Simulation summary

rhombohedral Ce3K3S8Ti in R-3m, No. 166 was studied in r2SCAN+rVV10, where its Ce 4f electron count per atom (filled states) equals 1.2 and its barycentre of the filled part of the Ce 4f band referenced to the Fermi energy equals -0.38 eV.